{"compound": "clean (110) facet of Mo", "system": "reaction [S]* + Mo(CO)6 → [S]Mo(CO)5* + CO at a full inhibitor layer of hexanethiol (bound by HexSH → C6H13* + S* + ½ H2; 2.6 per nm²), A = 1.54 nm² per cell", "method": "rev-vdW-DF2//r²SCAN+rVV10", "remark": "not checked against measurements; the separated products may be too high", "overall reaction energy, separated reactants to separated products [eV]": 0.24}
{"compound": "bare, unpassivated (110) RuAl", "system": "surface Ru atom (bonded to 6 Al and 4 Ru, and to N of the adsorbate; 0.2 Å above the adsorbate-free surface's top heavy atom) beside intact adsorbed N2O, adsorbed at an areal density of 1.00/nm²", "method": "r²SCAN ΔSCF on r²SCAN+rVV10 geometries", "remark": "its lab check passed, but had no case like this; at best metastable, as a reacted form is lower", "ΔEB(Ru 3d5/2) relative to the substrate line [eV]": 0.78, "initial-state contribution to the Ru 3d5/2 core-level shift relative to the substrate peak [eV]": 0.85, "final-state term of ΔEB(Ru 3d5/2) relative to the substrate peak [eV]": -0.07}
{"compound": "a-InGaZnO4 (cooling rate 270 K/ps)", "system": "O atom (bonded to 2 In and 2 Zn at 1.95 to 2.24 Å), pristine structure from quench run 5", "method": "LAK on r²SCAN geometries", "remark": "such values missed their lab check; a learned potential made the glass", "NQCC C_Q for ¹⁷O [MHz]": -2.58}
{"compound": "tetragonal Al3Ti", "space_group": "I4/mmm", "system": "suspended (112)-oriented film, 0.69 nm in thickness,, D022 structure, 3 atomic layers", "method": "DFT-r2SCAN", "remark": "magnetic here, unlike the bulk, perhaps spuriously; functionals differ widely on its moments", "maximum atomic magnetic moment [μB]": 0.82, "minimum atomic magnetic moment m_min (negative when opposite to the largest moment) [μB]": -0.01, "sum of local magnetic moments per 12-atom cell [μB]": 1.97}
{"compound": "H substituting for one W atom at a depth of 4.4 Å in W(110)", "system": "H sits at the side of the vacancy, whose formation is included", "method": "RPBE on rescaled rev-vdW-DF2 geometries", "remark": "the same calculation in rev-vdW-DF2 missed its lab check on pure metals", "substitution energy (H taken from gaseous ½ H2, W returned to solid W) [eV]": 3.02}
{"compound": "lone Re atom on free-standing graphene with a 4-vacancy cluster comprising one C site and its three adjacent sites", "method": "r²SCAN+rVV10", "remark": "this method missed its lab check; a second code binds it more weakly", "binding energy at the most stable site, relative to the free atom (positive = bound) [eV]": 6.49}
{"compound": "wurtzite GaN", "space_group": "P63mc", "system": "Co at the Ga position (CoGa), charge -1, spin 3/2, about C3v symmetry, nucleus: Ga with 4 N at 1.92 to 1.96 Å, 3.16 Å from the atom with the most spin, mean of 3 alike", "method": "DD-PBE0 on HSE06 geometries", "⁶⁹Ga quadrupolar coupling constant CQ [MHz]": -10.7, "atomic spin population (Voronoi partitioning) [electrons]": 0.004}
{"compound": "zinc-blende GaAs", "space_group": "F-43m", "system": "interstitial N, charge 0, spin 1/2, about C2v symmetry, nucleus: As with 1 N at 1.78 Å and 2 Ga at 2.41 Å, with the most spin", "method": "r²SCAN on HSE06 geometries", "remark": "the isotropic part lacks core polarization; in a test radical the isotropic part was over 25% off the all-electron value", "⁷⁵As isotropic hyperfine coupling constant a_iso [MHz]": 124, "axial component T of the As-75 hyperfine tensor (A∥ = a_iso + 2T) [MHz]": 226}
{"compound": "Zr2TlC MAX phase", "system": "r²SCAN geometry", "method": "LAK + Boltzmann transport with a constant relaxation time", "remark": "the same calculation in r2SCAN missed its lab check on Hall coefficients for a constant mean free path; so anisotropic that a polycrystal's value can lie far from the mean", "295 K ordinary Hall coeff. (low field, B along a, − for electrons, + for holes) [×10⁻¹⁰ m³/C]": 8.66, "low-field ordinary RH (295 K, H ∥ c) [×10⁻¹⁰ m³/C]": 3.00, "ordinary RH at 295 K (low-field limit, directional average, negative if electron-like) [×10⁻¹⁰ m³/C]": 6.77}
{"compound": "H-terminated Ge(001)-(2×1)", "system": "reaction H* + H* → H2(g) (recombinative desorption) at the two atoms of one dimer (Ge-H and Ge-H), A = 2.56 nm² per surface cell", "method": "r²SCAN+rVV10", "zero-point correction to the activation barrier [eV]": -0.12, "zero-point correction to ΔE_rxn, to the separated products [eV]": -0.13}
{"compound": "monoclinic ZrO2", "space_group": "P21/c", "system": "Al on Zr's site next to N on O's site, charge +2, on the O site with 3 Zr at 2.05 to 2.16 Å, atom: N with 2 O at 1.42 to 1.46 Å, 1 Al at 1.90 Å and 1 Zr at 2.45 Å, part of the defect", "method": "DFT-r2SCAN", "ground-state partial charge on nitrogen from Bader analysis [e]": -0.32}
{"compound": "carbon-doped oxide (SiCOH) with two CH3 for every three Si (amorphous Si27C18O45H54 model)", "system": "reaction Si-O + HF → Si-F + H-O of one molecule with one Si-O bond, at one 1.64 Å bond picked for a low product, with the attacked Si bonded to 3 O and 1 C, and the leaving O to 2 Si at an angle of 134° to the bond, at the transition state", "method": "r²SCAN+rVV10", "remark": "the glass is a bond-switching model", "imag. freq. (rest of host fixed) [1/cm]": 314, "internuclear distance r between the attacked silicon and the leaving oxygen [angstrom]": 1.80, "distance between the attacked Si and the F of the molecule [angstrom]": 2.02, "separation between the incoming molecule's F and the transferred H [angstrom]": 1.27, "O(leaving)–H(transferred) distance [angstrom]": 1.10}
{"compound": "amorphous gallium zinc oxide with an atomic Ga:Zn ratio of 2:1", "system": "Ga atom (bonded to 4 O at 1.83 to 1.89 Å), pristine structure from quench run 2", "method": "HSE06 on r²SCAN geometries", "remark": "such values missed their lab check; a learned potential made the glass", "⁷¹Ga quadrupole coupling C_Q (eQV_zz/h) [MHz]": -14.4}
{"compound": "otherwise clean Si0.5Ge0.5(001)-(2×1) strained to the Si lattice constant (−2.0%)", "system": "reaction GeH2* → GeH* + H* (decomposition of an adsorbed fragment; the group's H moves to a surface Si atom that is two bonds from its site) bridging the two atoms of one dimer (Si and Si), A = 2.36 nm² per surface cell", "method": "transition-state theory on rev-vdW-DF2//r²SCAN+rVV10", "remark": "r2SCAN+rVV10 missed its lab check on barriers; one random arrangement of the alloy", "base-10 logarithm of the barrier-crossing rate constant in s⁻¹ at 400 °C": 8.7, "base-10 logarithm of the barrier-crossing rate constant in s⁻¹ at 600 °C": 9.8, "base-10 logarithm of the barrier-crossing rate constant in s⁻¹ at 800 °C": 10.4, "base-10 logarithm of the barrier-crossing rate constant in s⁻¹ at 1000 °C": 10.9}
{"compound": "amorphous In-Ga-Zn-O (In:Ga:Zn = 1:3:6)", "system": "Ga atom (with a share of the trapped electrons; neighbours O at 1.85, 1.90 and 1.91 Å; nearest metal Ga at 2.37 Å; 4.1 Å from the defect) at an O vacancy holding one H (charge -1; as H on metal; the missing O was bonded to 1 Ga and 3 Zn; nearest metals Ga at 1.8 Å, Zn at 1.9 Å, Zn at 2.2 Å, Zn at 2.6 Å and Zn at 3.3 Å)", "method": "DFT-r2SCAN", "remark": "a learned potential made the glass; metals trap two of the electrons, and in HSE06 such forms are almost never as stable as charge +1", "defect-induced increase in the s-electron population of the atom's sphere": 0.11}
{"compound": "surface step Al(Me-amd)I2* → AlI2* + Me-amd* on the Al/Ir-terminated IrAl(110) surface", "system": "Me-amd: N,N'-dimethylacetamidinate", "method": "rev-vdW-DF2", "remark": "this method missed its lab check; an adsorbate has partly split", "ETS − EIS, with the adsorbed reactant as initial state [eV]": 0.28}